Simulation summary

Formula, Space group, Case, Theory, Remark, Result
KAgO2, Cmcm, -, HSE06, -, calculated band gap Eg 2.72 eV
tetragonal TiVO₄, I4̄m2, -, MACE-MPA-0 (machine-learned potential), -, minimum optical phonon frequency ω_min at the Γ point (imaginary modes negative) 26.83 cm^-1
tetragonal UPt₂Ge₂, P4/nmm, -, LDA, doubtful: it includes the strain energy of another functional's geometry, ΔEf -0.45 eV atom⁻¹
tetragonal TiSnO₄, I4̄m2, -, HSE06, -, calculated lowest direct band-gap energy E_dir 4.296 eV
orthorhombic Li₂LaNi, Cmcm, -, HSE06, doubtful: it includes the strain energy of another functional's geometry, ΔEf -0.06 eV atom⁻¹
Fe2Al3Sn, Fd-3m, -, HISS, -, V/N 14.2 Å^3/atom
tetragonal CsHBr₂, I4/mcm, applied [110]–[001] shear of +0.75%, rSCAN, -, calculated lowest direct band-gap energy E_dir 5.009 eV
monoclinic Hg₂SO₄, P2/c, "(001) biaxial strain, ε = +1.2%", r2SCAN+D3(BJ), -, calculated lowest direct band-gap energy E_dir 2.989 eV